First-principles data

scheelite CeNbO4 (001) surface, film 11.2 angstroms in thickness by GGA-PBEsol -> work function φ 3.53 eV
CaMg4Ag2 (001) surface in P42/mnm, film 9.1 angstroms in thickness by PET-OMAD-S (machine-learned potential) -> surface energy γ 0.81 J/m^2
FrSeO2F in P21/m by BEEF-vdW (remark: doubtful) -> directional harmonic mean hole mass ⟨1/m_h*⟩⁻¹ 4.895 mₑ
MnPtCu2 (100) surface in I4/mmm, film 7.4 angstroms in thickness by r2SCAN+rVV10 -> DOS near E_F (about ±0.2 eV) 0.347 states/eV per atom, spin polarization around the Fermi energy -25.62 %, largest local spin magnetic moment μ_spin 4.359 μ_B
Cd3Hg5Be2S2Te8 in Pm by PET-OMAD-S (machine-learned potential) -> maximum zone-centre vibrational frequency of the computational cell 462.4 cm⁻¹, mixing energy relative to Cd4BeSTe4 and Hg4BeSTe4 in the R3m structure -2.427 meV atom⁻¹
Na5Cl4Br in C2/m, (110) surface, 11.4 Å film by r2SCAN+D4 -> surface energy γ 0.48 J/m^2
Zr2Ta3Ge4 (010) surface in P21/c, film 6.9 angstroms in thickness by r2SCAN+SOC -> work function φ 3.65 eV
Mg2C3 in C2/m by r2SCAN+rVV10 -> theoretical energy gap 1.90 eV